DFT results

* O-deficient site (V_O) with added N close to the a-HfO2/a-InGa3Zn2O8 interface, depth in a-InGa3Zn2O8 = 2.5 Å, relative to interface 1: HISS (remark: one site in one model; includes a wider rearrangement of the stack; its depth differs with its charge; the same calculation in HSE06 missed its lab check) (+4/0) charge transition level above the VBM of amorphous InGa3Zn2O8 2.80 eV
* an O vacancy with added S near the interface of amorphous Al2O3 on amorphous InGa3Zn2O8, 0.3 Å into the amorphous InGa3Zn2O8 from interface 1: HISS (remark: one site in one model; a metastable level in HSE06; includes a wider rearrangement of the stack; an unsure charge correction; the same calculation in HSE06 missed its lab check) (+3/+2) charge transition level above the VBM of amorphous InGa3Zn2O8 1.67 eV